| Formula | System | Functional | Remark | Result |
|---|---|---|---|---|
| pristine GaP(110) | reaction AsH3(g) → AsH2* + H* (dissociative adsorption; AsH2 goes to the Ga atom and H to the P atom) at two bonded surface atoms (bare Ga and bare P), computational cell spanning 1.25 nm^2 | HSE06-D3(BJ)//r2SCAN+rVV10 | its k-points omit Γ, so the gap may be too wide | theoretical E$_{gap}$ (thin slab, incl. surface states, before reaction) 2.34 eV; vacuum-referenced highest occupied level of the unreacted slab -6.03 eV; slab LUMO energy relative to vacuum before the reaction step -3.69 eV; theoretical band gap of the thin slab at the transition state (surface states included) 2.40 eV; theoretical HOMO–LUMO gap of the thin slab with adsorbed reaction products (including surface states) 2.38 eV |
| Ge(110):H (1 H per top Ge) | etch step (*Ge)(*GeH)GeF2 + F2(g) → (*Ge)GeF3 + *GeHF (F2 breaking the Ge-Ge chain bond; once the site has reacted with 1 HF), lateral cell size: 1.36 nm² | HSE06-D3(BJ)//r2SCAN+rVV10 | its k-points omit Γ, so the gap may be too wide | theoretical electronic gap of the starting thin slab model, counting surface states 2.40 eV; vacuum-aligned HOMO level of the starting slab -5.41 eV; lowest unoccupied level of the slab relative to the vacuum level before reaction -3.01 eV; theoretical HOMO–LUMO gap of the thin slab with the reaction products adsorbed, including surface states 2.42 eV |
| Si(110):H (1 H per top Si) | etch step (*Si)(*SiH)2SiF + HF(g) → (*Si)(*SiH)SiF2 + *SiH2 (HF breaking the Si-Si chain bond), lateral cell size: 1.25 nm² | HSE06-D3(BJ)//r2SCAN+rVV10 | its k-points omit Γ, so the gap may be too wide | theoretical electronic gap of the starting thin slab model, counting surface states 2.51 eV; vacuum-aligned HOMO level of the starting slab -5.70 eV; lowest unoccupied level of the slab relative to the vacuum level before reaction -3.18 eV; theoretical thin-slab band gap including surface states at the transition state 2.49 eV; theoretical HOMO–LUMO gap of the thin slab with the reaction products adsorbed, including surface states 2.49 eV |
| clean Si(001)-2×1, calculated in a cell of four dimers | neutral Ge atom on Si's site, computational cell spanning 1.18 nm^2 | r2SCAN+rVV10 | its k-points omit Γ, so the gap may be too wide | theoretical gap of the thin slab with its surface states (with Ge in the sixth atomic layer) 0.45 eV; theoretical gap of the thin slab with its surface states (with Ge in the ninth atomic layer) 0.45 eV |
| α-cristobalite SiO2(101) with 4.9 single silanols per nm² | etch step (*O)3Si(SH) + HF(g) → (*O)2SiF(SH) + *OH (HF breaking the Si-O back bond), 1.63 nm² cell | r2SCAN+rVV10 | - | theoretical electronic gap of the starting thin slab model, counting surface states 5.68 eV; theoretical HOMO–LUMO gap of the thin slab with the reaction products adsorbed, including surface states 5.84 eV |
| 4H-SiC(000$\bar{1}$) covered by adsorbed hydrogen | reaction SiH2Cl2(g) + H* → SiH2Cl* + HCl(g) (exchange with a surface group; the two bonds swap partners) at a surface C atom, computational cell spanning 0.98 nm^2 | r2SCAN+rVV10 | its k-points omit Γ, so the gap may be too wide | theoretical E$_{gap}$ (thin slab, incl. surface states, before reaction) 3.24 eV; theoretical band gap of the thin slab at the transition state (surface states included) 3.21 eV; theoretical thin-slab E$_{g}$ including surface states after reaction and desorption of any gaseous byproduct 3.23 eV |
| (0001)-oriented β-Si$_{3}$N$_{4}$ capped with Cl and NH at respective areal densities of 6.0 and 6.0 per nm² | etch step (*N)2(*NH)SiCl + HF(g) + HF(g) → (*N)2(*NH)SiF + HCl(g) + HF(g) (HF replacing Cl, with a second HF as the proton's relay), lateral cell size: 1.50 nm² | HSE06-D3(BJ)//r2SCAN+rVV10 | one edge is a state of the slab's back | theoretical electronic gap of the starting thin slab model, counting surface states 4.97 eV; vacuum-aligned HOMO level of the starting slab -7.06 eV; lowest unoccupied level of the slab relative to the vacuum level before reaction -2.09 eV; theoretical thin-slab band gap including surface states at the transition state 4.97 eV; theoretical E$_{g}$ (thin slab with surface states, after the step, any gaseous product desorbed) 4.97 eV; top of the slab's occupied states relative to vacuum at the end of the step, with any evolved gas removed -7.06 eV |
| GaN(10$\bar{1}$0) with all outermost Ga and N atoms singly capped by F and H respectively | etch step *NH + HF(g) → F (on 1 Ga) + *NH-H (HF splitting its H-F bond), lateral cell size: 0.99 nm² | r2SCAN+rVV10 | - | theoretical electronic gap of the starting thin slab model, counting surface states 2.89 eV; theoretical thin-slab band gap including surface states at the transition state 2.90 eV; theoretical HOMO–LUMO gap of the thin slab with the reaction products adsorbed, including surface states 2.90 eV |
| amorphous Si$_{2}$N$_{2}$O with NH$_{2}$, OH and NH surface densities of 1.7, 3.4 and 3.4 nm⁻², respectively | etch step (*O)SiF3 + HF(g) → *OH + SiF4(g) (HF breaking the last Si-O back bond; once the site has reacted with 2 HF; the site also has a dative bond to *NH2), at the Si that starts bonded to F at 1.64, F at 1.64, F at 1.67, N at 1.75 and O at 1.77 Å, whose 1.77 Å bond breaks, 1.18 nm² cell | HSE06-D3(BJ)//r2SCAN+rVV10 | one patch of a glass that a learned potential made; one site of one small amorphous model; the reference surface relaxed to a lower form; the surface is metastable, as it has a lower form | theoretical electronic gap of the starting thin slab model, counting surface states 5.27 eV; vacuum-aligned HOMO level of the starting slab -6.76 eV; lowest unoccupied level of the slab relative to the vacuum level before reaction -1.49 eV |
| otherwise H-covered diamond(111) | reaction CH3* → CH2* + H* (decomposition of an adsorbed fragment; the group's H moves to a surface C atom that is two bonds from its site) at two neighbouring top atoms (C-CH3 and bare C), computational cell spanning 0.88 nm^2 | HSE06-D3(BJ)//r2SCAN+rVV10 | its k-points omit Γ, so the gap may be too wide | theoretical E$_{gap}$ (thin slab, incl. surface states, before reaction) 3.01 eV; vacuum-referenced highest occupied level of the unreacted slab -4.44 eV; slab LUMO energy relative to vacuum before the reaction step -1.43 eV; theoretical band gap of the thin slab at the transition state (surface states included) 2.35 eV; theoretical HOMO–LUMO gap of the thin slab with adsorbed reaction products (including surface states) 2.82 eV |